Calculated properties

2H-tungsten telluride by LDA (VWN) => electron effective mass 0.42 m_e
trigonal hafnium zirconium sulfide HfZrS4 (P-3m1), neutral missing hafnium atom, 36-atom simulation cell by DFT-PBE (remark: doubtful: the moment doesn't fit the electron count, so bands are partly filled on this k-mesh) => net spin moment of the cell 2.261 μB, largest spin moment on one atom 0.397 μB
triclinic lead oxalate (P-1), freestanding sheet, 1L by rev-vdW-DF2 => hole mass (harmonic mean over directions) 2.236 m_e
B2NAs (Cm), (010) surface, 7.0 Å film by DFT-PBE => surface energy -0.35 J/m2
rhombohedral PbMgSSe (R3m) by MACE-MPA-0 (machine-learned potential) => volume 23.9 Å³/atom
SnGeSi2O8 (Pm) by DFT (r2SCAN) => electron effective mass 0.36 m_e
3R-MoTe2 (R3m), Fe substituting for Mo, 25% Fe by rev-vdW-DF2 => lattice constant a 3.559 Å, lattice constant c 20.68 Å, mean distance from the doped site to its 6 nearest neighbours 2.651 Å, change in volume per atom -1.104 %
rhombohedral intermetallic NbMoAl10 (R-3), manganese-on-molybdenum substitution, 1-in-4 replacement by r2SCAN+rVV10 (remark: doubtful) => net spin moment of the cell 1.901 μB, largest spin moment on one atom 2.816 μB
ZnMn2Se4 (I41/amd), Cu substituting for Zn, 1 in 4 by DFT-PBE => lattice constant a 7.527 Å, lattice constant c 10.60 Å, mean distance from the doped site to its 4 nearest neighbours 2.422 Å, change in volume per atom -1.606 %
FeAg (P4/mmm) by DFT-PBEsol => resistivity times mean free path, ρλ (mean over directions) 7.337 10⁻¹⁶ Ω m², resistivity times mean free path, ρλ (in the basal plane) 6.923 10⁻¹⁶ Ω m², resistivity times mean free path, ρλ (along c) 8.333 10⁻¹⁶ Ω m²
TaW (Cmmm), neutral Ta-on-W antisite, 32-atom cell, W-rich by DFT-PBE => formation energy 0.21 eV
trigonal intermetallic AuCu3Sn4(10-10) surface (P-3m1), film 10.8 angstroms in thickness by PBE+D3(BJ) => density of states within about 0.2 eV of the Fermi level 0.459 states/eV per atom
monoclinic nickel monoaluminide(100) surface (C2/m), film 5.3 angstroms in thickness by DFT (r2SCAN) => mean distance to the nearest neighbour 2.434 Å, distance between the film's outermost nuclei 3.699 Å, shortest distance between two atoms 2.359 Å
trigonal TaMoS2Te2 (P3m1), bismuth-on-tellurium substitution (next to 3 Mo), 25% Bi doping by r2SCAN+rVV10 (remark: doubtful) => density of states within about 0.4 eV of the Fermi level 0.574 states/eV per atom
tetragonal potassium sodium hydride KNaH2 (P4/mmm) by DFT-PBEsol => volume 18.3 Å³/atom
monoclinic tungsten molybdenum selenide WMoSe4 (C2/m), neutral tungsten antisite on the selenium site (site 4 of 4), 24-atom host supercell, chemical potentials taken from the elemental phases by revTPSS (remark: doubtful: it includes the strain energy of another functional's geometry) => formation energy 6.16 eV